Computed values

DFT-r2SCAN predicts that Pb2Sn (P-3m1) has a volume of 30 Å³ per atom.